Computed values

HSE06 gives a (110) slab of Ru3Ir2NiAl2 [P4/mmm, #123] (7.7 Å film) a theoretical energy band gap of 0.00 eV.

HISS predicts that NbGe [P2_13, #198] has a theoretical energy band gap of 0.00 eV.

r²SCAN predicts that a (11-20) slab of RbErO2 [R-3m, #166] (5.2 Å film) has a theoretical energy band gap of 1.58 eV.

HISS predicts that the (010) surface of YMoN3 [P21/m] (5.4 Å film) has a theoretical energy band gap of 2.62 eV.

AM05 gives W2PtAl3 [R-3m] a theoretical energy band gap of 0.00 eV.

HSE06 gives Ba2RhPdGa [P4/nmm, #129] a theoretical energy band gap of 0.00 eV.

rSCAN gives K2Pb2Ge2O7 [P-3] a theoretical energy band gap of 3.44 eV.

HSE06 predicts that a slab cut parallel to the (11-20) plane of In2CoNiSb2 (about 9 Å thick ({110} on the underlying cubic axes), with Au for the outermost Co) has a theoretical energy band gap of 0.00 eV.